First-principles data

Calculations on the etch step (*O)3Ti(OH) + HCl(g) → (*O)3TiCl + H2O(g) (HCl replacing OH; Ti in place of the reacting Si atom) on α-cristobalite SiO₂ cut along the (101) plane and hydroxylated to 4.9 Q³ Si–OH groups per nm² (1.63 nm² cell) with rev-vdW-DF2//r2SCAN+rVV10 (remark: r2SCAN+rVV10 missed its lab check on barriers; a higher saddle may lie on the way; the saddle covers only a later part of the step; the saddle covers only part of the step) yield a reverse barrier (from the adsorbed products) of 0.27 eV. With HSE, we obtain for an As_2O≡Ga• centre near the interface of Al₂O₃ on Ga-terminated GaAs(001) (0.8 Å into the GaAs from interface 1, the upper cation-terminated (001) face of GaAs against Al2O3, total charge 0, reaction: Ga• + H2O → Ga-OH + H) (remark: one path at one site in one model; the released atom ends up bonded, not free; an end point may not be fully relaxed; more than one step, with one saddle converged; the products have a lower arrangement; not checked against measurements) a reverse barrier of 0.37 eV. With RPBE, we obtain for a regular Si-Ge bond near the interface of SiO2 on Ge(001) (0.2 Å into the amorphous SiO2 from interface 2, total charge 0, reaction: Si-Ge + H2 → Si-H + H-Ge) (remark: one path at one site in one model; not checked against measurements) a reverse barrier of 1.05 eV. With HSE06-D3(BJ)//r2SCAN+rVV10, we obtain for the etch step (*Ge)Si(OH)3 + H2O(g) → *GeH + Si(OH)4(g) (H2O breaking the last Si-Ge back bond; once the site has reacted with 2 H2O) on Si0.5Ge0.5(100)-(2×1), with one H on each dimer atom (at the Si that starts bonded to O at 1.63, O at 1.64, O at 1.64 and Ge at 2.39 Å, whose 2.39 Å bond breaks, 1.22 nm² cell) (remark: r2SCAN+rVV10 missed its lab check on barriers; may include the relief of strain in an etched pit; one random arrangement of the alloy) a reverse barrier (from the adsorbed products) of 1.96 eV. With RPBE//r2SCAN+rVV10, we obtain for the reaction O-H* + HfCl4 → O-HfCl3* + HCl (first ligand exchange) on hydroxylated cubic bixbyite In₂O₃(111) with 3.4 bridging OH groups per nm² (1.78 nm² cell) (remark: r2SCAN+rVV10 missed its lab check on barriers; other bonds change too; the saddle may be that of another motion) a reverse barrier (from the adsorbed products) of 0.07 eV and an overall barrier (largest rise from any state to a later one, desorption included) of 1.14 eV. Calculations on vacant O site near the boundary between non-crystalline SiO₂ and non-crystalline InGaZnO₄ (model 2) (2.1 Å into the amorphous InGaZnO4 from interface 2, total charge 0, reaction: the O vacancy + H2 → 2 H on its cations) with RPBE (remark: one path at one site in one model; the H2 is bound to the site; not checked against measurements) yield a reverse barrier of 0.71 eV. Calculations on the reaction H2 → H* + H* (dissociative adsorption) on clean a-InGaZnO₄ slab (1.16 nm² cell) with RPBE//r2SCAN+rVV10 (remark: r2SCAN+rVV10 missed its lab check on barriers; a product with both H on O may be much lower; one patch of a glass that a learned potential made) yield a reverse barrier of 0.64 eV. Calculations on a C dangling bond (three Si back bonds) near the interface of SiO₂ with the polar faces of 4H-SiC (0.8 Å into the 4H-SiC from interface 2, the C face, (000-1), of 4H-SiC against SiO2, total charge 0, reaction: C• + H2 → C-H + H) with RPBE (remark: one path at one site in one model; the products have a lower arrangement; the same calculation in HSE06 missed its lab check) yield a reverse barrier of 0.01 eV and a reaction energy (final less initial state) of 0.11 eV. With rev-vdW-DF2//r2SCAN+rVV10, we obtain for the etch step (*Ge)2(*SiH)SiF + HF(g) + H2O(g) → (*Ge)(*SiH)SiF2 + *GeH + H2O(g) (HF breaking the Si-Ge back bond, with H2O as the proton's relay; Ge in place of two of the site's Si neighbours) on (2×1)-reconstructed Si(100) carrying one H on every dimer atom (1.18 nm² cell) (remark: r2SCAN+rVV10 missed its lab check on barriers; a higher saddle may lie on the way; the saddle covers only a later part of the step; the saddle covers only part of the step) a reverse barrier (from the adsorbed products) of 1.14 eV. Calculations on regular network O atom close to the interface of amorphous Al₂O₃ on amorphous InGa₃Zn₂O₈ (0.8 Å into the amorphous InGa3Zn2O8 from interface 2, total charge +1, reaction: O-H → H on another O, sought towards the channel's middle) with HISS (remark: one path at one site in one model; an end point may not be fully relaxed; a higher saddle may be missing; not checked against measurements) yield a reverse barrier of 0.55 eV. With ωB97M-V//r2SCAN+rVV10, we obtain for the etch step *TiBr + HBr(g) → *TiBr-Br + H (on 1 O) (HBr splitting its H-Br bond; once the site has reacted with 1 HBr) on bare rutile TiO2(110) (1.15 nm² cell) (remark: not checked against measurements; a barrierless path may exist; a higher saddle may lie on the way; a lower path may exist; other bonds change too; sensitive to the slab's thickness; the product isn't quite the equation's; the saddle covers only a later part of the step; the saddle covers only part of the step) a reverse barrier of 0.45 eV. With HSE06-D3(BJ)//r2SCAN+rVV10, we obtain for the reaction BH3(g) → BH2* + H* (dissociative adsorption; BH2 goes to the Ge atom and H to the Si atom) at the two atoms of one dimer (bare Si and bare Ge) on clean (2×1)-reconstructed Si₀.₇₅Ge₀.₂₅(001) under −1.0% epitaxial strain, matched to Si (2.36 nm² cell) (remark: r2SCAN+rVV10 missed its lab check on barriers; one random arrangement of the alloy; other bonds change too) a reverse barrier of 0.13 eV.